Simulation summary

* 5-atom Zn cluster on θ-TaN(0001) terminated by one monolayer of NH in the next N positions, lowest form found, unreacted with the surface: r2SCAN+rVV10 (remark: this method missed its lab check; a larger cell may hold a lower, longer shape; the program warned about an electronic state; the slab's magnetism may be an artefact; an idealized termination) island binding energy per atom with respect to well-separated adatoms (> 0 if bound) 0.46 eV, adatom detachment energy (one atom, final state an isolated adatom) 0.63 eV, ΔE per atom relative to bulk metal 1.02 eV, cluster binding energy per atom with respect to atoms in vacuum (> 0 if bound) 0.67 eV
* 2-atom Ru nanocluster on OH- and H-functionalized Si(100)-(2×1) (one of each per dimer, all OH along one edge of the row), lowest form found, including any reaction with the surface: DFT (PBEsol) (remark: the same calculation in r2SCAN+rVV10 missed its lab check; may include a change of the surface itself; an atom lies within the surface; the lowest form lies wholly beneath the top layer; it reacts with the surface, and a lower structure may well be missing) island binding energy per atom with respect to well-separated adatoms (> 0 if bound) 0.56 eV, ΔE per atom relative to bulk metal 0.37 eV, cluster binding energy per atom with respect to atoms in vacuum (> 0 if bound) 7.40 eV